DFT results

orthorhombic Bi$_{2}$GeO$_{5}$ in Cmc2$_{1}$, #36, $\mathrm{O_{i}}$ defect, defect formation energy minimized over growth conditions by r2SCAN with HSE06 band edges (remark: further charges may be stable) → formation energy with Fermi level in mid gap 1.56 eV
orthorhombic ordered Mg$_{0.25}$Cd$_{0.75}$O in Pmmm, #47, $\mathrm{Gd_{Cd}}$ defect, site 2t at 0.5 0.5 0.24, in the chemical-potential limit that minimizes its formation energy by r2SCAN with HSE06 band edges (remark: further charges may be stable; Its formation energy is below zero at every Fermi level, so either the crystal takes up this defect in bulk, or a competing phase that would limit it isn't listed) → formation energy with Fermi level in mid gap -0.88 eV
rhombohedral Zr$_{7}$Ba$_{2}$O$_{16}$ in R-3, #148, $\mathrm{Nb_{Zr}}$ defect, at (0, 0, 0) on Wyckoff site 3a, growth optimized to form this defect by r2SCAN with HSE06 band edges → formation energy with Fermi level in mid gap -1.02 eV
monoclinic Ge$_{2}$SiO$_{6}$ in C2/c, #15, $\mathrm{Sb_{Ge}}$ defect, defect formation energy minimized over growth conditions by r2SCAN with HSE06 band edges → formation energy with Fermi level in mid gap 1.55 eV
monoclinic TiSe$_{2}$O$_{6}$ in P2$_{1}$/c, #14, $\mathrm{Nb_{Ti}}$ defect, defect formation energy minimized over growth conditions by r2SCAN with HSE06 band edges (remark: further charges may be stable) → formation energy with Fermi level in mid gap -0.41 eV
orthorhombic Li$_{6}$NBr$_{3}$ in Ibca, #73, $\mathrm{Br_{N}}$ defect, at (0, 0, 0) on Wyckoff site 8a, growth optimized to form this defect by r2SCAN with HSE06 band edges (remark: further charges may be stable) → formation energy with Fermi level in mid gap 0.21 eV
orthorhombic AlY$_{3}$O$_{6}$ in Cmc2$_{1}$, #36, $\mathrm{Si_{Al}}$ defect, defect formation energy minimized over growth conditions by r2SCAN with HSE06 band edges → formation energy with Fermi level in mid gap -0.97 eV
MgBeSe2 in I-42d, Mn on Mg's site, in the growth that favours it most by r2SCAN with HSE06 band edges → formation energy with Fermi level in mid gap 0.01 eV
wadsleyite (Mg$_{2}$SiO$_{4}$), $\mathrm{Cl_{O}}$ defect, Wyckoff 4e, fractional coordinates (0, 0.25, 0.78), defect formation energy minimized over allowed chemical potentials by r2SCAN with HSE06 band edges (remark: further charges may be stable) → formation energy with Fermi level in mid gap 1.92 eV
trigonal Sr$_{3}$P$_{6}$O$_{6}$N$_{8}$ in P-3, #147, $\mathrm{N_{O}}$ defect, chemical potentials set by the host's decomposition products by r2SCAN with HSE06 band edges → formation energy with Fermi level in mid gap 0.85 eV
monoclinic WYN$_{3}$ in P2$_{1}$/m, #11, $\mathrm{W_{Y}}$ defect, chemical potentials set by the host's decomposition products by r2SCAN with HSE06 band edges → formation energy with Fermi level in mid gap 1.70 eV
pyrochlore Hf$_{2}$La$_{2}$O$_{7}$ in Fd-3m, #227, $\mathrm{N_{O}}$ defect, at (0.12, 0.12, 0.12) on Wyckoff site 8a, growth optimized to form this defect by r2SCAN with HSE06 band edges → formation energy with Fermi level in mid gap 1.10 eV
K3VO3S in P21/m, interstitial S, in the growth that favours it most by r2SCAN with HSE06 band edges → formation energy with Fermi level in mid gap 1.31 eV
rhombohedral La$_{2}$OSeF$_{2}$ in R-3m, #166, $\mathrm{F_{Se}}$ defect, defect formation energy minimized over growth conditions by r2SCAN with HSE06 band edges (remark: further charges may be stable) → formation energy with Fermi level in mid gap 0.25 eV
ScTaO4 in Pnc2, interstitial Sc, in the growth that favours it most by r2SCAN with HSE06 band edges (remark: further charges may be stable) → formation energy with Fermi level in mid gap -1.29 eV
ZnBeTe2 in Pmn21, interstitial Be, in the growth that favours it most by r2SCAN+rVV10 with HSE06 band edges → formation energy with Fermi level in mid gap 2.53 eV
tetragonal ZrBaN$_{2}$ in P4/nmm, #129, $\mathrm{S_{N}}$ defect, 2c site at fractional coordinates (0.25, 0.25, 0.68), growth optimized for forming this defect by r2SCAN with HSE06 band edges (remark: further charges may be stable) → formation energy with Fermi level in mid gap 0.74 eV
monoclinic BiSbTe$_{3}$ in P2/m, #10, $\mathrm{Mn_{Sb}}$ defect, defect formation energy minimized over growth conditions by r2SCAN+rVV10 with HSE06 band edges (remark: further charges may be stable) → formation energy with Fermi level in mid gap 0.12 eV
tetragonal Cu$_{2}$BiLaO$_{2}$Se$_{2}$ in P4mm, #99, $\mathrm{F_{O}}$ defect, defect formation energy minimized over growth conditions by r2SCAN with HSE06 band edges → formation energy with Fermi level in mid gap 0.95 eV
monoclinic Nb$_{2}$SnO$_{6}$ in C2/c, #15, $\mathrm{F_{O}}$ defect, 8f site at (0.14, 0.46, 0.93), most favorable growth conditions for the defect by r2SCAN with HSE06 band edges (remark: further charges may be stable) → formation energy with Fermi level in mid gap -0.12 eV
monoclinic NbAlSr$_{4}$O$_{8}$ in P2$_{1}$/c, #14, $\mathrm{Ti_{Nb}}$ defect, defect formation energy minimized over growth conditions by r2SCAN with HSE06 band edges → formation energy with Fermi level in mid gap -0.14 eV
hexagonal Zr$_{2}$N$_{2}$Se in P6$_{3}$/mmc, #194, $\mathrm{O_{N}}$ defect, defect formation energy minimized over growth conditions by r2SCAN with HSE06 band edges (remark: further charges may be stable; Its formation energy is below zero at every Fermi level, so either the crystal takes up this defect in bulk, or a competing phase that would limit it isn't listed) → formation energy with Fermi level in mid gap -0.74 eV
monoclinic Al$_{2}$Ag$_{2}$Te$_{3}$Se in C2, #5, $\mathrm{Mn_{Al}}$ defect, defect formation energy minimized over growth conditions by r2SCAN+rVV10 with HSE06 band edges (remark: further charges may be stable) → formation energy with Fermi level in mid gap 0.24 eV
tetragonal Bi$_{2}$Ca$_{4}$O in I4/mmm, #139, $\mathrm{F_{O}}$ defect, defect formation energy minimized over growth conditions by r2SCAN+rVV10 with HSE06 band edges (remark: further charges may be stable) → formation energy with Fermi level in mid gap -0.17 eV
beta-WLa$_{2}$O$_{6}$, $\mathrm{Cl_{O}}$ defect, at (0.03, 0.94, 0.07) on Wyckoff site 4a, growth optimized to form this defect by r2SCAN with HSE06 band edges (remark: further charges may be stable) → formation energy with Fermi level in mid gap 0.65 eV
tetragonal BiMgBaF in P4/nmm, #129, $\mathrm{Al_{Mg}}$ defect, defect formation energy minimized over growth conditions by r2SCAN+rVV10 with HSE06 band edges → formation energy with Fermi level in mid gap 0.19 eV
tetragonal rutile SnO$_{2}$, $\mathrm{W_{Sn}}$ defect, defect formation energy minimized over growth conditions by r2SCAN with HSE06 band edges (remark: further charges may be stable) → formation energy with Fermi level in mid gap -1.88 eV
rhombohedral ZrBaO$_{3}$ in R-3c, #167, $\mathrm{Ba_{Zr}}$ defect, defect formation energy minimized over growth conditions by r2SCAN with HSE06 band edges → formation energy with Fermi level in mid gap 2.55 eV
orthorhombic Sn$_{2}$ZnO$_{5}$ in Cmcm, #63, $\mathrm{Al_{Sn}}$ defect, defect formation energy minimized over growth conditions by r2SCAN with HSE06 band edges → formation energy with Fermi level in mid gap 1.69 eV
scheelite-type LuVO4 in I41/a, Si on V's site, in the growth that favours it most by r2SCAN with HSE06 band edges (remark: further charges may be stable) → formation energy with Fermi level in mid gap 0.79 eV
GaNbO4 in C2/m, Cl on O's site, site 4i at 0.14 0 0.02, in the growth that favours it most by r2SCAN with HSE06 band edges → formation energy with Fermi level in mid gap 0.38 eV
trigonal ordered Mg$_{0.5}$Cd$_{0.5}$Se in P3m1, #156, $\mathrm{Cd_{i}}$ defect, defect formation energy minimized over growth conditions by r2SCAN+rVV10 with HSE06 band edges (remark: further charges may be stable) → formation energy with Fermi level in mid gap 1.00 eV